DFT results

We ran RPBE//rev-vdW-DF2 on the reaction SiH(CH3)3* → Si(CH3)3* + H* on Ru(0001) precovered with 2.5 acac per nm² (1.59 nm² cell, acac: acetylacetonate) (remark: the barrier may be far too high, as the top wasn't joined to the reactant; no saddle, as the path falls straight to the products) and found that its activation energy along the proposed path, from the adsorbed reactant is 1.18 eV.
When one NO molecule in methylated silica glass (SiCOH) with equal numbers of methyl groups and Si atoms (simulation cell Si22C22O33H66) (at one cell's bottleneck, centred 2.22 Å from the nearest atom of the undisturbed glass, closest contact O to H 2.39 Å, at the transition state) is calculated with r2SCAN+rVV10 (remark: the glass is a bond-switching model; the search can miss sites where the gas takes an electron or reacts; the gas only turns or shifts at the saddle; the barrier is only a lower bound for its path; a lower path may be missing), the highest harmonic vibrational wavenumber of the guest in the rigid glass is 1970 cm^-1, the rigid-host harmonic frequency ω of guest mode 2 (in descending order of frequency) is 190 cm^-1, the 3rd highest harmonic frequency from the guest-only partial Hessian is 130 cm^-1, the rigid-host harmonic frequency ω of guest mode 4 (in descending order of frequency) is 110 cm^-1 and the rigid-host harmonic frequency ω of guest mode 5 (in descending order of frequency) is 90 cm^-1.
When HBr on OH/H-terminated AlN(10-10), one OH per top Al and one H per top N (coverage 1.08 per nm², reacted: split into Br (unbound) and H (on O), 1 Br-H bond opened) is calculated with HSE06-D3//r2SCAN+rVV10 (remark: not checked against measurements; the surface is metastable, as it has a lower form; other products may be lower), the energy of reactive adsorption from the gas phase, negative for exothermic adsorption is -1.00 eV.
We ran r2SCAN ΔSCF on r2SCAN+rVV10 geometries on a C atom (bonded to H and 2 C) of intact adsorbed hexafluoroacetylacetone (enol) on β-Ga2O3 (010) surface without adsorbates (coverage 0.73 per nm²) (remark: its lab check passed, but had no case like this; the surface is metastable, as it has a lower form; at best metastable, as a reacted form is lower; a bond of the surface opens) and found that its binding energy Eb of the carbon 1s level with respect to the vacuum level of the surface without adsorbates (calibrated to one measured line) is 290.79 eV.
We ran LAK on r2SCAN geometries on an H atom (neighbours Zn at 1.78 Å (which has 4 O), In at 1.92 Å (4 O), Zn at 2.00 Å (3 O); nearest O at 2.51 and 2.66 Å) at an O vacancy holding two H (charge +2; as one H on metal and a hydroxyl; the missing O was bonded to 2 In and 2 Zn; nearest metals In at 1.9 Å, Zn at 2.1 Å, Zn at 2.2 Å, Ga at 3.1 Å and In at 3.2 Å) in amorphous In-Ga-Zn oxide (In:Ga:Zn = 1:1:4) (remark: such values missed their lab check, which had only other elements; a learned potential made the glass; the sign means little, as η is near 1) and found that its ²H NMR quadrupolar coupling parameter C_Q is 0.041 MHz and its quadrupolar asymmetry parameter ηQ is 0.95.
We ran BEEF-vdW on rev-vdW-DF2 geometries on an ordered monolayer of the phosphonic acid C7H9O3P (R-PO(OH)2 → RPO3H* + H*, R = benzyl, H* on a surface anion) on bare (10-10) surface of GaN (remark: this kind of calculation missed its lab check; at one density or more, protons moved, so the layer isn't quite the equation's product) and found that its packing density with the lowest energy per molecule among 2.43, 3.04 and 4.06 is 2.43 molecules/nm².
When the reaction Si-Si + CH3OH → Si-OCH3 + H-Si of one molecule with one Si-Si bond in H12Si108 model of a-Si:H with 10% H (at one 2.38 Å bond picked as typical, with the attacked Si bonded to 4 Si, and the leaving Si to 4 Si at angles of 96°, 110° and 131° to the bond) is calculated with transition-state theory on r2SCAN+rVV10 (remark: not checked against measurements; a learned potential made the glass; other bonds change too; may be several orders of magnitude too high; the highest of 2 saddles; no tunnelling or back reaction), the common logarithm of the rate constant in s⁻¹ at T = 25 °C, given a molecule neighboring the bond is -35.0.
When the reaction OH* → H* + O* on Ir(211) precovered with 9.1 O per nm² (1.09 nm² cell) is calculated with r2SCAN+rVV10//rev-vdW-DF2 (remark: the same calculation in rev-vdW-DF2 missed its lab check on clean surfaces' barriers; the layer rearranges into a higher form than its reference, and a lower one may exist; the layer has a lower arrangement that the search missed; the search may have missed a lower arrangement of the layer), the intrinsic activation energy of the surface step, from the adsorbed reactant is 1.41 eV.
When the W vacancy on Si-terminated C11b WSi2(112) (top atoms shifted to the lowest form found in the cut's own cell) is calculated with RPBE (remark: the same calculation in r2SCAN missed its lab check on pure metals' adatoms; its lowest form is Si vacancy plus W vacancy plus Si adatom; a lower path may exist; may depend on the cell's size; this form of the face wouldn't be stable in equilibrium), the Em∥, migration barrier in the [11-1] direction is 4.13 eV, the saddle-point energy for migration along [11-1] relative to the path's lowest metastable state is 3.65 eV, the hopping barrier across [11-1] is 4.03 eV and the Em across [11-1] (from the lowest metastable state on the path) is 3.55 eV.
When the RuF5 + SiH2I2 → RuF4I + SiH2FI ligand-exchange transition state in the gas phase (quartet path, step 3 of 3) is calculated with ωB97X-D3(BJ), the Ru–F distance (bond broken in the reaction) is 2.18 Å, the Ru–F Mayer BO (bond cleaved in the reaction) is 0.22, the Si–I distance (bond broken in the reaction) is 3.91 Å, the Si–I Mayer BO (bond cleaved in the reaction) is 0.04, the d(Ru–I) for the bond formed by the reaction is 3.95 Å and the Mayer bond order of the new Ru–I bond made by the reaction is 0.03.
We ran LAK on r2SCAN+rVV10 geometries on 2H-MoS2 (P63/mmc) with Os on 4.17% of the Mo sites (7.7×10²⁰ cm⁻³) (bulk layered crystal, periodic array of neutral dopants, at the undoped r2SCAN+rVV10 lattice, site symmetry mm2, no spin-orbit coupling) (remark: not checked against measurements) and found that its doping-induced shift of the lowest sublevel of the split valence band edge is -0.078 eV, its spectral weight of the lowest sublevel of the split valence band edge is 85 %, its ΔE on doping of the 2nd-lowest split VBM level is 0.172 eV and its spectral weight (SW) of the second lowest of the levels split from the top of the valence band is 12 %.
When an ordered monolayer of the silanetriol C18H40O3Si (O-H* + R-Si(OH)3 → O-Si(OH)2R* + H2O, R = octadecyl) on hydroxylated alpha-Al2O3(1-102), 4.1 terminal OH nm⁻² and 4.1 bridging OH nm⁻² (4.11 molecules per nm², 1 per cell) is calculated with r2SCAN+rVV10 on rev-vdW-DF2 geometries (remark: this kind of calculation missed its lab check; such changes were mostly too negative; the silanes aren't cross-linked), the work function shift ΔΦ on coating (vacuum-level step, excluding band bending) is -0.12 eV.